LAK on r²SCAN geometries gives an In atom (bonded to 5 O; 2.11 Å from the defect) at an O vacancy (charge +2; the missing O was bonded to 3 In and 1 Ga; nearest metals In at 2.1 Å, Ga at 2.1 Å, In at 2.4 Å, In at 2.7 Å and Ga at 3.1 Å) in a-In-Ga-O (cation ratio In:Ga = 2:1) (remark: such values missed their lab check, which had only other elements; a learned potential made the glass) a quadrupole coupling C_Q of ¹¹⁵In of 340 MHz.
r²SCAN predicts that an In atom (bonded to 4 O; 3.98 Å from the defect) at an O vacancy (charge 0; the missing O was bonded to 2 Ga and 1 Zn; nearest metals Zn at 1.5 Å, Ga at 1.5 Å, Ga at 2.6 Å, In at 3.3 Å and In at 3.8 Å) in low-density non-crystalline InGaZnO4 (mass density 5.24 g/cm³) (remark: such values missed their lab check, which had only other elements; a learned potential made the glass; includes a lasting rearrangement of the glass) has a quadrupole coupling C_Q of ¹¹⁵In of 339 MHz and a field-gradient asymmetry η of 0.63.
HSE06 on r²SCAN geometries gives an In atom (bonded to 6 O; to 5 O without the defect; 2.66 Å from the defect) at interstitial H (charge -1; as a hydroxyl; nearest metals Ga at 2.4 Å, In at 2.7 Å, In at 2.8 Å, Ga at 3.1 Å and Zn at 3.4 Å) in amorphous 1:3:2 indium-gallium-zinc oxide (remark: such values missed their lab check, which had only other elements; a learned potential made the glass; metals trap two of the electrons, and in HSE06 such forms are almost never as stable as charge +1) a quadrupole coupling C_Q of ¹¹⁵In of -125 MHz.
HSE06 on r²SCAN geometries predicts that an In atom (bonded to 6 O at 2.05 to 2.36 Å) in amorphous 10:1:1 indium-gallium-zinc oxide (defect-free quenched configuration #4) (remark: such values missed their lab check, which had only other elements; a learned potential made the glass) has a quadrupole coupling C_Q of ¹¹⁵In of 192 MHz.
r²SCAN predicts that an In atom (bonded to 6 O; 2.59 Å from the defect) at interstitial H (charge -1; as a hydroxyl; nearest metals Ga at 2.5 Å, Ga at 2.5 Å, In at 2.5 Å, In at 2.6 Å and In at 2.7 Å) in a-In-Ga-O (cation ratio In:Ga = 3:1) (remark: such values missed their lab check, which had only other elements; a learned potential made the glass; metals trap two of the electrons, and in HSE06 such forms are almost never as stable as charge +1) has a quadrupole coupling C_Q of ¹¹⁵In of -198 MHz and a field-gradient asymmetry η of 0.88.
LAK on r²SCAN geometries gives an In atom (with a share of the trapped electrons; neighbours O at 2.17, 2.18 and 2.28 Å; nearest metal Zn at 2.75 Å; 3.66 Å from the defect) at interstitial H (charge -1; as a hydroxyl; nearest metals Zn at 2.5 Å, Zn at 2.5 Å, Zn at 2.6 Å, Ga at 2.7 Å and In at 2.8 Å) in amorphous 1:1:2 indium-gallium-zinc oxide (remark: such values missed their lab check, which had only other elements; a learned potential made the glass; metals trap two of the electrons, and in HSE06 such forms are almost never as stable as charge +1; includes a lasting rearrangement of the glass) a quadrupole coupling C_Q of ¹¹⁵In of -392 MHz and a field-gradient asymmetry η of 0.37.
r²SCAN predicts that an In atom (bonded to 5 O; 2.57 Å from the defect) at an O vacancy (charge +2; the missing O was bonded to 2 In and 2 Zn; nearest metals Zn at 1.8 Å, Zn at 2.4 Å, In at 2.6 Å, Zn at 2.6 Å and In at 2.7 Å) in a-In-Zn-O (cation ratio In:Zn = 1:3) (remark: such values missed their lab check, which had only other elements; a learned potential made the glass; the sign means little, as η is near 1) has a quadrupole coupling C_Q of ¹¹⁵In of 121 MHz and a field-gradient asymmetry η of 0.99.
HSE06 on r²SCAN geometries gives an In atom (bonded to 5 O; to 6 O without the defect; 2.68 Å from the defect) at an O vacancy (charge +2; the missing O was bonded to 4 In; nearest metals In at 2.1 Å, In at 2.2 Å, In at 2.5 Å, In at 2.7 Å and Ga at 3.7 Å) in amorphous In-Ga oxide (In:Ga = 1:1) (remark: such values missed their lab check, which had only other elements; a learned potential made the glass) a quadrupole coupling C_Q of ¹¹⁵In of -172 MHz.
LAK on r²SCAN geometries gives an In atom (bonded to 5 O; 3.96 Å from the defect) at an O vacancy holding one H (charge -1; as H on metal; the missing O was bonded to 2 In and 1 Ga; nearest metals In at 1.9 Å, In at 2.1 Å, Ga at 2.9 Å, In at 3.1 Å and Ga at 3.2 Å) in amorphous 4:2:3 indium-gallium-zinc oxide (remark: such values missed their lab check, which had only other elements; a learned potential made the glass; it may ionize in a larger cell; metals trap two of the electrons, and in HSE06 such forms are almost never as stable as charge +1; includes a lasting rearrangement of the glass; the sign means little, as η is near 1) a quadrupole coupling C_Q of ¹¹⁵In of 151 MHz.
r²SCAN gives an In atom (bonded to 6 O; 3.44 Å from the defect) at an O vacancy (charge +2; the missing O was bonded to 2 In and 1 Ga; nearest metals Ga at 1.9 Å, In at 2.2 Å, In at 2.2 Å, In at 3.4 Å and In at 3.8 Å) in amorphous In-Ga-Zn oxide (In:Ga:Zn = 3:1:1) (remark: such values missed their lab check, which had only other elements; a learned potential made the glass; includes a lasting rearrangement of the glass) a quadrupole coupling C_Q of ¹¹⁵In of -197 MHz and a field-gradient asymmetry η of 0.64.
HSE06 on r²SCAN geometries predicts that an In atom (bonded to 5 O; 2.86 Å from the defect) at an O vacancy (charge +2; the missing O was bonded to 4 In; nearest metals In at 2.1 Å, In at 2.2 Å, In at 2.9 Å, In at 3.0 Å and In at 3.9 Å) in amorphous In2O3 (a-In2O3) (remark: such values missed their lab check, which had only other elements; a learned potential made the glass) has a quadrupole coupling C_Q of ¹¹⁵In of 314 MHz.
r²SCAN predicts that an In atom (bonded to 5 O; 3.20 Å from the defect) at interstitial H (charge -1; as a hydroxyl; nearest metals Ga at 2.4 Å, In at 2.6 Å, In at 2.7 Å, In at 3.2 Å and In at 3.2 Å) in amorphous In-Ga-Zn oxide (In:Ga:Zn = 2:2:1) (remark: such values missed their lab check, which had only other elements; a learned potential made the glass; metals trap two of the electrons, and in HSE06 such forms are almost never as stable as charge +1; includes a lasting rearrangement of the glass) has a quadrupole coupling C_Q of ¹¹⁵In of 298 MHz and a field-gradient asymmetry η of 0.32.
HSE06 on r²SCAN geometries gives an In atom (bonded to 5 O and 1 H; to 6 O without the defect; 2.00 Å from the defect) at an O vacancy holding one H (charge -1; as H on metal; the missing O was bonded to 3 In; nearest metals In at 1.5 Å, In at 2.2 Å, Ga at 2.5 Å, In at 2.7 Å and In at 3.5 Å) in amorphous 3:1:2 indium-gallium-zinc oxide (remark: such values missed their lab check, which had only other elements; a learned potential made the glass; it may ionize in a larger cell; metals trap two of the electrons, and in HSE06 such forms are almost never as stable as charge +1; includes a lasting rearrangement of the glass) a quadrupole coupling C_Q of ¹¹⁵In of 155 MHz.
r²SCAN gives an In atom (bonded to 6 O; 3.88 Å from the defect) at an O vacancy holding one H (charge -1; as H on metal; the missing O was bonded to 3 In and 1 Zn; nearest metals Zn at 1.8 Å, In at 2.2 Å, In at 2.7 Å, In at 2.8 Å and In at 3.4 Å) in amorphous In-Ga-Zn oxide (In:Ga:Zn = 2:1:1) (remark: such values missed their lab check, which had only other elements; a learned potential made the glass; it may ionize in a larger cell; metals trap two of the electrons, and in HSE06 such forms are almost never as stable as charge +1) a quadrupole coupling C_Q of ¹¹⁵In of -238 MHz and a field-gradient asymmetry η of 0.51.
LAK on r²SCAN geometries predicts that an In atom (bonded to 5 O at 2.08 to 2.33 Å) in amorphous 5:1:6 indium-gallium-zinc oxide (defect-free quenched configuration #3) (remark: such values missed their lab check, which had only other elements; a learned potential made the glass) has a quadrupole coupling C_Q of ¹¹⁵In of -210 MHz.
HSE06 on r²SCAN geometries gives an In atom (bonded to 5 O; 2.75 Å from the defect) at interstitial H (charge -1; as a hydroxyl; nearest metals Zn at 2.4 Å, Ga at 2.5 Å, In at 2.6 Å, In at 2.7 Å and In at 2.8 Å) in amorphous 5:1:3 indium-gallium-zinc oxide (remark: such values missed their lab check, which had only other elements; a learned potential made the glass; metals trap two of the electrons, and in HSE06 such forms are almost never as stable as charge +1) a quadrupole coupling C_Q of ¹¹⁵In of -398 MHz.
HSE06 on r²SCAN geometries predicts that an In atom (bonded to 7 O; to 6 O without the defect; 3.48 Å from the defect) at an O vacancy holding one H (charge -1; as H on metal; the missing O was bonded to 1 In and 2 Zn; nearest metals Zn at 1.9 Å, Zn at 2.2 Å, In at 2.4 Å, In at 2.8 Å and Zn at 3.1 Å) in amorphous In-Ga-Zn oxide (In:Ga:Zn = 2:1:3) (remark: such values missed their lab check, which had only other elements; a learned potential made the glass; it may ionize in a larger cell; metals trap two of the electrons, and in HSE06 such forms are almost never as stable as charge +1) has a quadrupole coupling C_Q of ¹¹⁵In of 209 MHz.
r²SCAN gives an In atom (neighbours O at 2.01, 2.06, 2.16 and 2.22 Å; nearest metal Zn at 3.02 Å; 2.54 Å from the defect) at an O vacancy (charge +2; the missing O was bonded to 3 In; nearest metals In at 2.5 Å, In at 2.5 Å, In at 2.5 Å, In at 3.3 Å and Zn at 3.4 Å) in amorphous 2:1:2 indium-gallium-zinc oxide (remark: such values missed their lab check, which had only other elements; a learned potential made the glass; includes a lasting rearrangement of the glass) a quadrupole coupling C_Q of ¹¹⁵In of 635 MHz and a field-gradient asymmetry η of 0.59.
r²SCAN with semicore states gives an In atom (bonded to 6 O at 2.06 to 2.52 Å) in amorphous In-Ga-Zn oxide (In:Ga:Zn = 4:1:1) (defect-free, quenched sample 2) (remark: such values missed their lab check, which had only other elements; a learned potential made the glass; the sign means little, as η is near 1) a quadrupole coupling C_Q of ¹¹⁵In of 334 MHz.
LAK on r²SCAN geometries predicts that an In atom (bonded to 6 O at 2.07 to 2.31 Å) in amorphous In-Zn oxide (In:Zn = 5:1) (defect-free, quenched sample 1) (remark: such values missed their lab check, which had only other elements; a learned potential made the glass) has a quadrupole coupling C_Q of ¹¹⁵In of 96 MHz.